Bi12Ir15Sb5S16 (space group R3) was studied in r2SCAN+rVV10, where its heat of formation equals -0.36 eV atom⁻¹.